First-principles data

According to r2SCAN+rVV10, triclinic C14H32B2MnO18 in P-1 has a nearest neighbours (H–O) of 0.98 Å, a nearest neighbours (H–C) of 1.08 Å, a nearest neighbours (C–O) of 1.26 Å, a nearest neighbours (B–O) of 1.36 Å, a nearest neighbours (C–C) of 1.38 Å and a nearest neighbours (Mn–O) of 2.12 Å. According to r2SCAN+U, monoclinic BiCu3F12Rb2 in C2/m has a nearest neighbours (Cu–F) of 1.89 Å, a nearest neighbours (Bi–F) of 2.34 Å and a nearest neighbours (Rb–F) of 2.75 Å. According to r²SCAN, monoclinic Ge3NiZr3 in C2/m has a nearest neighbours (Ni–Ge) of 2.31 Å, a nearest neighbours (Ge–Ge) of 2.59 Å and a nearest neighbours (Zr–Ge) of 2.72 Å. According to r²SCAN, V5Ni4P4 in I4/m has a nearest neighbours (Ni–P) of 2.16 Å and a nearest neighbours (V–P) of 2.40 Å. At the r²SCAN level, orthorhombic AlAu5Zn2 in Pbam shows a nearest neighbours (Au–Al) of 2.61 Å and a nearest neighbours (Au–Zn) of 2.72 Å. At the r2SCAN+rVV10 level, monoclinic BaGaLaSe4 in P21/m shows a nearest neighbours (Ga–Se) of 2.38 Å, a nearest neighbours (La–Se) of 3.01 Å and a nearest neighbours (Ba–Se) of 3.19 Å. At the r²SCAN level, trigonal Cr2NaO8Rb3 in P-3m1 shows a nearest neighbours (Cr–O) of 1.62 Å, a nearest neighbours (Na–O) of 2.41 Å and a nearest neighbours (Rb–O) of 2.77 Å. According to r2SCAN+rVV10, BaAg2GeSe3S in Cm has a nearest neighbours (Ge–S) of 2.22 Å, a nearest neighbours (Ge–Se) of 2.35 Å, a nearest neighbours (Ag–S) of 2.59 Å and a nearest neighbours (Ba–S) of 3.31 Å. According to r²SCAN, tetragonal CoFe4Pd15 in P4/mmm has a nearest neighbours (Fe–Pd) of 2.71 Å, a nearest neighbours (Co–Pd) of 2.72 Å and a nearest neighbours (Pd–Pd) of 2.72 Å. At the r2SCAN+rVV10 level, rhombohedral Br8PbSn3 in R-3m shows a nearest neighbours (Sn–Br) of 2.99 Å and a nearest neighbours (Pb–Br) of 3.04 Å. At the r²SCAN level, monoclinic BiO7P2 in P21 shows a nearest neighbours (P–O) of 1.52 Å and a nearest neighbours (Bi–O) of 2.22 Å. According to r²SCAN, tetragonal Cu2GeInLa in P4/nmm has a nearest neighbours (Cu–Ge) of 2.39 Å, a nearest neighbours (Cu–In) of 2.69 Å and a nearest neighbours (La–Cu) of 3.20 Å.